Crystal	System	Functional	Remark	Result
an N vacancy near the interface of Si3N4 on GaN(1-100)	4.4 Å into the GaN from interface 2, at a site bonded to 4 Ga	HISS	one site in one model; the same calculation in HSE06 missed its lab check	thermodynamic charge-state transition energy (+1/0) from the valence band top of GaN 3.51 eV; thermodynamic charge-state transition energy (0/-1) from the valence band top of GaN 3.59 eV
an O vacancy with added 2 H near the interface of SiO2 on the polar faces of GaN	1.4 Å into the amorphous SiO2 from interface 2, the N face, (000-1), of GaN against SiO2	DFT (r2SCAN)	one site in one model; the passivant doesn't stay bonded at the defect; a nearby site is lower; a lower state of another sort isn't counted; includes a wider rearrangement of the stack; the same calculation in HSE06 missed its lab check	thermodynamic charge-state transition energy (+4/+2) from the valence band top of GaN 0.51 eV